r2SCAN predicts that the 193Ir Mössbauer spectrum of Na2LiIrO4 (P2/m) has a quadrupole splitting ΔE_Q of Ir of -2.26 mm/s, a principal EFG component V_zz at the Ir site of -14.0 ×10²¹ V/m² and a η_Q(Ir) of 0.51.

r2SCAN predicts that the 193Ir nuclear gamma resonance (NGR) spectrum of AlIr2Mg3 (Fd-3m) has a quadrupole splitting ΔE_Q of Ir of -2.13 mm/s, a principal EFG component V_zz at the Ir site of -13.8 ×10²¹ V/m² and a η_Q(Ir) of 0.00.

r2SCAN predicts that the 193Ir nuclear gamma resonance (NGR) spectrum of Ir2RhHf (P4/mmm) has a quadrupole splitting ΔE_Q of Ir of -0.82 mm/s, a principal EFG component V_zz at the Ir site of -5.11 ×10²¹ V/m² and a η_Q(Ir) of 0.54.

r2SCAN predicts that the 193Ir nuclear gamma resonance (NGR) spectrum of IrNiCaSi2 (I-4m2) has a quadrupole splitting ΔE_Q of Ir of -1.30 mm/s, a principal EFG component V_zz at the Ir site of -8.40 ×10²¹ V/m² and a η_Q(Ir) of 0.02.

r2SCAN gives the 193Ir nuclear gamma resonance (NGR) spectrum of ZnIr2Hf3 (P4/mmm) a quadrupole splitting ΔE_Q of Ir of -1.48 mm/s, a principal EFG component V_zz at the Ir site of -9.59 ×10²¹ V/m² and a η_Q(Ir) of 0.00.

r2SCAN gives the 197Au nuclear gamma resonance (NGR) spectrum of Al4AuSrGe2 (R-3m) a quadrupole splitting ΔE_Q of Au of -0.84 mm/s, a principal EFG component V_zz at the Au site of -7.92 ×10²¹ V/m² and a η_Q(Au) of 0.00.

r2SCAN predicts that the 197Au nuclear gamma resonance (NGR) spectrum of Zn2AuAg6 (C2/m) has a quadrupole splitting ΔE_Q of Au of -0.84 mm/s, a principal EFG component V_zz at the Au site of -7.88 ×10²¹ V/m² and a η_Q(Au) of 0.24.

r2SCAN predicts that the 193Ir Mössbauer spectrum of CaIrAl4 (Pmma) has a quadrupole splitting ΔE_Q of Ir of -1.09 mm/s, a principal EFG component V_zz at the Ir site of -6.72 ×10²¹ V/m² and a η_Q(Ir) of 0.58.

r2SCAN predicts that the 197Au nuclear gamma resonance (NGR) spectrum of Cd3Au2Y3 (P-62m) has a quadrupole splitting ΔE_Q of Au of 1.70 mm/s, a principal EFG component V_zz at the Au site of 16.0 ×10²¹ V/m² and a η_Q(Au) of 0.00.

r2SCAN gives the 193Ir Mössbauer spectrum of EuIr2Ge2 (I4/mmm) a quadrupole splitting ΔE_Q of Ir of 0.14 mm/s, a principal EFG component V_zz at the Ir site of 0.91 ×10²¹ V/m² and a η_Q(Ir) of 0.00.

r2SCAN predicts that the 193Ir nuclear gamma resonance (NGR) spectrum of Cu2PtIr (R-3m) has a quadrupole splitting ΔE_Q of Ir of 0.82 mm/s, a principal EFG component V_zz at the Ir site of 5.32 ×10²¹ V/m² and a η_Q(Ir) of 0.00.

r²SCAN+rVV10 predicts that the 193Ir nuclear gamma resonance (NGR) spectrum of Bi12Ir4Ca (Im-3) has a quadrupole splitting ΔE_Q of Ir of 0.17 mm/s, a principal EFG component V_zz at the Ir site of 1.08 ×10²¹ V/m² and a η_Q(Ir) of 0.00.

r2SCAN gives the 197Au nuclear gamma resonance (NGR) spectrum of Zn3Au2Cu3 (Pmmm) a quadrupole splitting ΔE_Q of Au of 0.63 mm/s, a principal EFG component V_zz at the Au site of 5.29 ×10²¹ V/m² and a η_Q(Au) of 0.91.

r2SCAN predicts that the 193Ir nuclear gamma resonance (NGR) spectrum of IrMg3Si3 (C2/m) has a quadrupole splitting ΔE_Q of Ir of -3.03 mm/s, a principal EFG component V_zz at the Ir site of -18.5 ×10²¹ V/m² and a η_Q(Ir) of 0.61.

r2SCAN gives the 193Ir nuclear gamma resonance (NGR) spectrum of IrNiBaAs2 (I-4m2) a quadrupole splitting ΔE_Q of Ir of -0.03 mm/s.

r²SCAN+rVV10 predicts that the 197Au nuclear gamma resonance (NGR) spectrum of Au2ZnGeTe4 (I-42m) has a quadrupole splitting ΔE_Q of Au of -0.36 mm/s, a principal EFG component V_zz at the Au site of -3.38 ×10²¹ V/m² and a η_Q(Au) of 0.00.

r2SCAN predicts that the 197Au nuclear gamma resonance (NGR) spectrum of Bi2AuSc6 (P-62m) has a quadrupole splitting ΔE_Q of Au of 0.90 mm/s, a principal EFG component V_zz at the Au site of 8.50 ×10²¹ V/m² and a η_Q(Au) of 0.00.

r2SCAN predicts that the 193Ir nuclear gamma resonance (NGR) spectrum of IrSr2B10 (Pbam) has a quadrupole splitting ΔE_Q of Ir of -4.67 mm/s, a principal EFG component V_zz at the Ir site of -28.2 ×10²¹ V/m² and a η_Q(Ir) of 0.69.

r2SCAN gives the 193Ir Mössbauer spectrum of Sc2Ir3Ge (R-3m) a quadrupole splitting ΔE_Q of Ir of 4.27 mm/s, a principal EFG component V_zz at the Ir site of 24.0 ×10²¹ V/m² and a η_Q(Ir) of 0.99.

r2SCAN predicts that the 197Au nuclear gamma resonance (NGR) spectrum of Al4AuPd3 (R3) has a quadrupole splitting ΔE_Q of Au of -0.22 mm/s, a principal EFG component V_zz at the Au site of -2.11 ×10²¹ V/m² and a η_Q(Au) of 0.00.

r²SCAN+rVV10 predicts that the 193Ir nuclear gamma resonance (NGR) spectrum of Ir2Nb3Se10 (P-1) has a quadrupole splitting ΔE_Q of Ir of 2.51 mm/s, a principal EFG component V_zz at the Ir site of 15.9 ×10²¹ V/m² and a η_Q(Ir) of 0.40.

r2SCAN predicts that the 197Au Mössbauer spectrum of Fe2Pt3Au (P4/mmm) has a quadrupole splitting ΔE_Q of Au of 0.20 mm/s, a principal EFG component V_zz at the Au site of 1.91 ×10²¹ V/m² and a η_Q(Au) of 0.00.

r2SCAN predicts that the 193Ir Mössbauer spectrum of Mg13Ir (C2/m) has a quadrupole splitting ΔE_Q of Ir of 0.55 mm/s, a principal EFG component V_zz at the Ir site of 3.32 ×10²¹ V/m² and a η_Q(Ir) of 0.68.

r2SCAN gives the 197Au Mössbauer spectrum of Ag2AuSnS4 (I-42m) a quadrupole splitting ΔE_Q of Au of 0.74 mm/s, a principal EFG component V_zz at the Au site of 6.99 ×10²¹ V/m² and a η_Q(Au) of 0.00.

r2SCAN predicts that the 193Ir nuclear gamma resonance (NGR) spectrum of Ir2MoNb (P4/mmm) has a quadrupole splitting ΔE_Q of Ir of 0.54 mm/s, a principal EFG component V_zz at the Ir site of 3.27 ×10²¹ V/m² and a η_Q(Ir) of 0.64.

r2SCAN predicts that the 193Ir nuclear gamma resonance (NGR) spectrum of IrRu4Y2B4 (Fmmm) has a quadrupole splitting ΔE_Q of Ir of -3.86 mm/s, a principal EFG component V_zz at the Ir site of -22.9 ×10²¹ V/m² and a η_Q(Ir) of 0.76.

r2SCAN gives the 197Au Mössbauer spectrum of Ca8PdAu2 (Cm) a quadrupole splitting ΔE_Q of Au of -1.87 mm/s, a principal EFG component V_zz at the Au site of -17.1 ×10²¹ V/m² and a η_Q(Au) of 0.42.

r2SCAN predicts that the 197Au nuclear gamma resonance (NGR) spectrum of AuLi3O2 (P42/mnm) has a quadrupole splitting ΔE_Q of Au of -5.28 mm/s, a principal EFG component V_zz at the Au site of -49.8 ×10²¹ V/m² and a η_Q(Au) of 0.07.

r²SCAN+rVV10 gives the 197Au nuclear gamma resonance (NGR) spectrum of AuAgCl2 (C2/m) a quadrupole splitting ΔE_Q of Au of -3.89 mm/s, a principal EFG component V_zz at the Au site of -36.6 ×10²¹ V/m² and a η_Q(Au) of 0.06.

r2SCAN gives the 193Ir nuclear gamma resonance (NGR) spectrum of Al3Ir4Sc (P4/mmm) a quadrupole splitting ΔE_Q of Ir of -0.50 mm/s, a principal EFG component V_zz at the Ir site of -3.17 ×10²¹ V/m² and a η_Q(Ir) of 0.31.

r2SCAN gives the 197Au nuclear gamma resonance (NGR) spectrum of AuSrLiS2 (P2/c) a quadrupole splitting ΔE_Q of Au of -6.05 mm/s, a principal EFG component V_zz at the Au site of -57.0 ×10²¹ V/m² and a η_Q(Au) of 0.04.

r2SCAN gives the 193Ir nuclear gamma resonance (NGR) spectrum of Al2PdIrFe2Ti2 (P-4m2) a quadrupole splitting ΔE_Q of Ir of -0.37 mm/s, a principal EFG component V_zz at the Ir site of -2.34 ×10²¹ V/m² and a η_Q(Ir) of 0.37.